{"formula": "K2MnF4", "sg": "I4/mmm", "case": "+1.5% uniaxial strain along [110]", "xc": "SevenNet-l3i5+D3(BJ) (machine-learned potential)", "V/N [Å³/atom]": 17.0}